Ca2NI (R-3m), -3% uniaxial strain along [11-20], other dimensions held by DFT-PBEsol => energy relative to the unstrained cell 8.067 meV/atom, uniaxial stress, positive in tension -4.021 GPa
Na2Hf3Cl8 (No. 160), +1.5% (11-20) biaxial strain by DFT-PBEsol => energy relative to the unstrained cell 1.669 meV/atom, mean in-plane stress, positive in tension 0.949 GPa
In3GaAs2Sb2 (No. 160), +0.5% uniaxial strain parallel to [11-20] by DFT-PBE => energy relative to the unstrained cell 0.110 meV/atom, uniaxial stress, positive in tension 0.267 GPa
cubic ZnTe, -0.5% (001) biaxial strain by PET-MAD-S 1.6 (machine-learned potential) => energy relative to the unstrained cell 0.295 meV/atom, mean in-plane stress, positive in tension -0.332 GPa
IrNiGeSi (No. 26), +1.2% uniaxial strain parallel to [001] by DFT (r2SCAN) (remark: doubtful) => energy relative to the unstrained cell 1.420 meV/atom
Ti3C2 (No. 160), +1% (0001) biaxial strain by GFN1-xTB (tight binding) => energy relative to the unstrained cell 3.036 meV/atom, mean in-plane stress, positive in tension 3.509 GPa
Hf2InC MAX phase (No. 194), +3% (0001) biaxial strain by PET-MAD-S 1.6 (machine-learned potential) => energy relative to the unstrained cell 24.02 meV/atom, mean in-plane stress, positive in tension 7.037 GPa
MgEu (Pm-3m), -3% uniaxial strain along [001], other dimensions held by PET-OMat-S (machine-learned potential) => energy relative to the unstrained cell 2.750 meV/atom, uniaxial stress, positive in tension -0.943 GPa
Ti3Nb2Al3 (No. 193), biaxially strained by +1.5% in the (10-10) plane, cell otherwise fixed by PET-MAD-S 1.6 (machine-learned potential) => energy relative to the unstrained cell 6.074 meV/atom, mean in-plane stress, positive in tension 3.698 GPa
B2 YZn (No. 221), -1% (111) biaxial strain by PET-MAD-S 1.6 (machine-learned potential) => energy relative to the unstrained cell 1.694 meV/atom, mean in-plane stress, positive in tension -1.242 GPa
ordered Sn0.8Ge0.2Se2 (No. 164), +2.4% [1-100] uniaxial strain, lateral dimensions fixed by MACE-MPA-0+D3(BJ) (machine-learned potential) => energy relative to the unstrained cell 3.900 meV/atom, uniaxial stress, positive in tension 2.029 GPa
ordered Sn0.375Si0.125Ge0.5 (No. 156), -1.5% (11-20) biaxial strain by DFT (r2SCAN) (remark: doubtful) => energy relative to the unstrained cell 3.653 meV/atom
CdGa2SnO6 (P-3m1), +2% biaxial strain in the (0001) plane by CHGNet 0.3.0+D3(BJ) (machine-learned potential) => energy relative to the unstrained cell 0.963 meV/atom, mean in-plane stress, positive in tension -0.338 GPa
ordered Sn0.5Ge0.5O2 (No. 13), +2% (001) biaxial strain by DFT-PBE => energy relative to the unstrained cell 8.206 meV/atom, mean in-plane stress, positive in tension 6.054 GPa
FePdCo2 (No. 139), -1.2% (001) biaxial strain by EAM (force field) => energy relative to the unstrained cell 1.305 meV/atom, mean in-plane stress, positive in tension -1.483 GPa
ZrSnSe4, freestanding sheet, -1% uniaxial strain along the shortest lattice vector by PET-OMAD-S (machine-learned potential) => energy relative to the unstrained cell 0.750 meV/atom, uniaxial stress, positive in tension -0.586 N/m
Ta2WC3 (No. 12), +2.4% [010] uniaxial strain, lateral dimensions fixed by PET-OMAD-S (machine-learned potential) => energy relative to the unstrained cell 9.750 meV/atom, uniaxial stress, positive in tension 11.82 GPa
PtBi2 (No. 139), +2% (001) biaxial strain by optB88-vdW (remark: doubtful) => energy relative to the unstrained cell 5.468 meV/atom
Sb2SSeI2 (No. 31), -1% (001) biaxial strain by PET-MAD-S 1.6+D3(BJ) (machine-learned potential) => energy relative to the unstrained cell 0.777 meV/atom, mean in-plane stress, positive in tension -0.408 GPa
NiAl (No. 166), -1.6% uniaxial strain parallel to [1-100] by MEAM (force field) => energy relative to the unstrained cell 1.120 meV/atom, uniaxial stress, positive in tension -1.813 GPa
ScInGa2O6 (No. 146), -0.75% (0001) biaxial strain by DFT-PBE => energy relative to the unstrained cell 1.600 meV/atom, mean in-plane stress, positive in tension -2.765 GPa
TiO2 (No. 154), +1.6% (0001) biaxial strain by PW91 => energy relative to the unstrained cell 2.102 meV/atom, mean in-plane stress, positive in tension 1.058 GPa
ordered Ge0.75Si0.25 (No. 12), biaxially strained by -3% in the (001) plane, cell otherwise fixed by GFN1-xTB (tight binding) => energy relative to the unstrained cell 24.75 meV/atom, mean in-plane stress, positive in tension -5.983 GPa
MgS (No. 156), +1% (0001) biaxial strain by PBEsol+D3(BJ) => energy relative to the unstrained cell 1.293 meV/atom, mean in-plane stress, positive in tension 0.918 GPa